gallium phosphide (space group R-3m), (11-20)-plane biaxial strain: +0.5%; DFT-r2SCAN; lowest zone-center optical phonon frequency (negative if imaginary): 77.96 1/cm; mean high-frequency relative permittivity: 11.04; direction-averaged n(0): 3.322; vs observed: unstrained GaP (F-43m): refractive index 3.3 (at 1-2 THz); unstrained GaP (zincblende, F-43m): electronic permittivity 9 (298 K)
hafnium titanate (space group P-4m2), pressurized to 5 GPa; DFT-PBE; dilatation ΔV/V: -2.947 %
Nb₃Mn₈Al (space group P3m1), (0001)-plane biaxial strain: -1%; DFT-PBE; relative change in the (0001) interplanar spacing: 0.967 %
indium monotelluride (space group Fm-3m); DFT (LDA); electronic density of states near the Fermi level (within about 0.2 eV): 0.440 states/eV per atom; Fermi-surface average of vF: 10.54 10⁵ m/s
YRu₃AlSi (space group P6₃/mmc); DFT-r2SCAN; electronic density of states near the Fermi level (within about 0.4 eV): 0.905 states/eV per atom
Hf₄S₇Se (space group R3m); PET-OMAD-S (machine-learned potential); Hill shear modulus: 28.76 GPa; VRH Young's modulus: 71.00 GPa; elastic tensor component C11: 85.52 GPa; elastic tensor component C12: 25.20 GPa; elastic tensor component C13: 21.47 GPa; elastic tensor component C33: 93.70 GPa
anatase (titanium dioxide), pressurized to 3 GPa; WC; calculated lowest direct bandgap: 2.474 eV; vs observed: TiO2 (anatase, I41/amd) at ambient pressure: smallest direct gap 3.5 eV
marcasite-type ruthenium ditelluride; WC (remark: doubtful: it includes the strain energy of another functional's geometry); formation energy per atom: -0.38 eV per atom; vs observed: RuTe2 (pyrite type, Pa-3): formation enthalpy -0.618 eV/atom (298 K)